Simulation summary

cubic HfNiBi in F4̄3m (+1.5% (110) biaxial strain) was studied in DFT-PBEsol (remark: without LO-TO splitting), where its highest optical phonon frequency at Γ equals 190 cm-1.